First-principles data

α-quartz SiO2 [P3221], P on Si's site next to P on Si's site, net spin 0 μB at charge +2 and 1 μB at charge +1
functional: r2SCAN meta-GGA
remark: one charge is never the lowest (negative U); the pair isn't bound at some charges; one vibration describes it poorly; such values missed their lab check
S_HR in charge state +2, from the geometry of charge state +1: 89
effective phonon energy ħΩ in charge state +2, along the +2/+1 configuration coordinate: 38 meV
effective phonon energy ħΩ in charge state +1, along the +2/+1 configuration coordinate: 34 meV

anatase (titania), vacancy on the Ti sublattice (V_{Ti}), net spin 0 μB at charge -2 and 1 μB at charge -3, in a metastable form at charge -2
functional: r2SCAN meta-GGA
remark: one charge is never the lowest (negative U); one vibration describes it poorly; from an extrapolated curve; such values missed their lab check
S_HR in charge state -2, from the geometry of charge state -3: 17
S_HR in charge state -3, from the geometry of charge state -2: 100

sinoite (disilicon dinitride oxide), P-on-Si substitution (P_{Si}), net spin 1 μB at charge 0 and 0 μB at charge -1
functional: r2SCAN meta-GGA
remark: one charge is never the lowest (negative U); it has rearranged away from the named sites; one vibration describes it poorly; such values missed their lab check
S_HR in charge state 0, from the geometry of charge state -1: 40
effective phonon energy ħΩ in charge state 0, along the 0/-1 configuration coordinate: 55 meV
S_HR in charge state -1, from the geometry of charge state 0: 53
effective phonon energy ħΩ in charge state -1, along the 0/-1 configuration coordinate: 41 meV
PL FWHM (0 K, hole capture, initial charge -1): 0.46 eV

hexagonal gallium(III) nitride, F-on-N substitution complexed with a S-on-N substitution (F_{N}–S_{N}), net spin 0 μB at charge +3 and 1 μB at charge +2, in a metastable form at charge +3
functional: HISS
remark: one charge is never the lowest (negative U); the pair isn't bound at some charges; one vibration describes it poorly; from an extrapolated curve; such values missed their lab check
S_HR in charge state +2, from the geometry of charge state +3: 45

4H-silicon carbide, N-on-C substitution complexed with an O-on-C substitution (N_{C}–O_{C}), on the hexagonal site of C and the hexagonal site of C, net spin 0 μB at charge +3 and 1 μB at charge +2
functional: HISS
remark: the pair isn't bound at some charges; one vibration describes it poorly; such values missed their lab check
S_HR in charge state +3, from the geometry of charge state +2: 25
effective phonon energy ħΩ in charge state +3, along the +3/+2 configuration coordinate: 50 meV
S_HR in charge state +2, from the geometry of charge state +3: 11
effective phonon energy ħΩ in charge state +2, along the +3/+2 configuration coordinate: 49 meV
PL FWHM (0 K, hole capture, initial charge +2): 0.41 eV

zinc-blende gallium(III) arsenide [#216], interstitial As (As_{i}), net spin 0 μB at charge +1 and 1 μB at charge 0, in a metastable form at charge 0
functional: HISS
remark: one vibration describes it poorly; from an extrapolated curve; such values missed their lab check
S_HR in charge state 0, from the geometry of charge state +1: 47

zinc-blende GaSb [F-43m], vacancy of Sb, net spin 0 μB at charge +1 and 1 μB at charge 0
functional: HISS
remark: one charge is never the lowest (negative U); one vibration describes it poorly; such values missed their lab check
S_HR in charge state +1, from the geometry of charge state 0: 39
effective phonon energy ħΩ in charge state +1, along the +1/0 configuration coordinate: 11 meV
S_HR in charge state 0, from the geometry of charge state +1: 26
effective phonon energy ħΩ in charge state 0, along the +1/0 configuration coordinate: 11 meV
PL FWHM (0 K, hole capture, initial charge 0): 0.13 eV

monoclinic zirconium dioxide [#14], interstitial O (O_{i}), net spin 0 μB at charge 0 and 1 μB at charge -1
functional: DD-r2SCAN
remark: a lower electronic state was found; one charge is never the lowest (negative U); one vibration describes it poorly; such values missed their lab check
S_HR in charge state 0, from the geometry of charge state -1: 72
effective phonon energy ħΩ in charge state 0, along the 0/-1 configuration coordinate: 40 meV
effective phonon energy ħΩ in charge state -1, along the 0/-1 configuration coordinate: 30 meV

α-Al2O3 [R-3c], interstitial Ni, net spin 1 μB at charge -1 and 0 μB at charge -2
functional: r2SCAN meta-GGA
remark: one charge is never the lowest (negative U); one vibration describes it poorly; such values missed their lab check
S_HR in charge state -1, from the geometry of charge state -2: 48
effective phonon energy ħΩ in charge state -1, along the -1/-2 configuration coordinate: 32 meV
effective phonon energy ħΩ in charge state -2, along the -1/-2 configuration coordinate: 52 meV
PL FWHM (0 K, hole capture, initial charge -2): 0.61 eV

HfZrO4 [Pc], W on Hf's site next to interstitial H, net spin 2 μB at charge +1 and 1 μB at charge 0, in a metastable form at charge +1
functional: r2SCAN meta-GGA
remark: a lower electronic state was found; one vibration describes it poorly; such values missed their lab check
S_HR in charge state +1, from the geometry of charge state 0: 33
effective phonon energy ħΩ in charge state +1, along the +1/0 configuration coordinate: 81 meV
effective phonon energy ħΩ in charge state 0, along the +1/0 configuration coordinate: 86 meV

baddeleyite-type hafnia, Ni at an interstitial site (Ni_{i}), net spin 1 μB at charge +1 and 0 μB at charge 0
functional: HSE06 hybrid DFT
remark: a lower electronic state was found; one vibration describes it poorly; such values missed their lab check
S_HR in charge state +1, from the geometry of charge state 0: 76
effective phonon energy ħΩ in charge state +1, along the +1/0 configuration coordinate: 20 meV
S_HR in charge state 0, from the geometry of charge state +1: 80
effective phonon energy ħΩ in charge state 0, along the +1/0 configuration coordinate: 23 meV

wurtzite zinc(II) oxide [#186], In-on-Zn substitution complexed with a vacancy on the O sublattice (In_{Zn}–V_{O}), net spin 0 μB at charge +3 and 1 μB at charge +2, in a metastable form at charge +2
functional: r2SCAN meta-GGA
remark: one charge is never the lowest (negative U); the pair isn't bound at some charges; one vibration describes it poorly; one charge would lose its carrier to a band; such values missed their lab check
S_HR in charge state +3, from the geometry of charge state +2: 50
effective phonon energy ħΩ in charge state +3, along the +3/+2 configuration coordinate: 17 meV
effective phonon energy ħΩ in charge state +2, along the +3/+2 configuration coordinate: 13 meV